First-principles data

PET-OMat-S (machine-learned potential) run on NiAuIn2 (space group P2/m, no. 10) finished: ΔH_f = -0.16 eV per atom
PBEsol run on NaS (space group Pm-3m, no. 221) finished: density ρ = 2.442 g/cm³, mean nearest-neighbour (NN) spacing = 2.897 Å, cell parameter a = 3.345 Å, shortest distance between sodium and a neighbouring atom = 2.897 Å [expt.: NaS (α, Na2O2 type, P-62m): density 2.01 g/cm³]